Simulation summary

Calculations on substitutional potassium on the antimony site in stibnite Sb$_2$S$_3$ [Pnma, orthorhombic] (at the 4c position, 6 × S at ⟨d⟩ = 2.84 Å) with DD-RSH-CAM yield a shortest K–S bond length, q = 0 of 2.98 angstrom, an off-centre displacement of the K atom at charge 0 of 0.76 angstrom, a shortest K–S bond length, q = -2 of 3.02 angstrom and an off-centre displacement of the K atom at charge -2 of 0.57 angstrom.